Task: estimate the AM05 result for Zn2SnGeN4 (space group Pc) (remark: doubtful: it includes the strain energy of another functional's geometry).
Answer: ZnGeN2–ZnSnN2 mixing energy (Pna21 endmembers as reference) 5.999 meV atom⁻¹